near-interfacial oxygen vacancy in the HfO₂/Si(001) system, amorphous HfO₂ side, 2.7 Å from Si/HfO₂ interface 1 at the upper Si(001) face, site coordinated to 3 Hf by r2SCAN (remark: one site in one model; shallow levels aren't counted; a nearby site is lower; a lower state of another sort isn't counted; a lower structure may be missing) => stable charge across the gap of Si 2 e